First-principles data

compound, space group, functional, result
HfBa2O2S2, I4/mmm, r²SCAN shifted to the HSE06 gap, real part of the refractive index at 589 nm with the electric field perpendicular to c 2.25; RI at 589 nm (along c) 2.36
Pd2CuO5, C2/c, r²SCAN shifted to the HSE06 gap, "refractive index (589 nm, 35° from c) 4.01; nb(589 nm) 4.38; refractive index at 589 nm in a direction 11° from the a axis 4.63"
TaBa2RbO5, Immm, r²SCAN shifted to the HSE06 gap, refractive index n along [100] at λ = 589 nm 1.96; nb(589 nm) 1.95; RI at 589 nm (along c) 2.02
ZnAcKS3, P2_1/m, r²SCAN+rVV10 shifted to the HSE06 gap, "refractive index at 589 nm in a direction 39° from the a axis 2.06; refractive index (589 nm, 49° from c) 2.20; nb(589 nm) 2.20"
AsOF3, P1, r²SCAN+rVV10 shifted to the HSE06 gap, "refractive index at 589 nm in a direction 41° from the b axis 1.52; refractive index (589 nm, 30° from c) 1.54; refractive index at 589 nm in a direction 10° from the a axis 1.59"
CuTl2F4, I4/mmm, r²SCAN shifted to the HSE06 gap, real part of the refractive index at 589 nm with the electric field perpendicular to c 1.81; RI at 589 nm (along c) 1.80
NH3BH3, Pmn21, r²SCAN+rVV10 shifted to the HSE06 gap, refractive index n along [100] at λ = 589 nm 1.58; nb(589 nm) 1.56; RI at 589 nm (along c) 1.52
Mo2La2O9, P1, r²SCAN shifted to the HSE06 gap, "refractive index at 589 nm in a direction 18° from the b axis 2.13; refractive index (589 nm, 23° from c) 2.22; refractive index at 589 nm in a direction 23° from the a axis 2.24"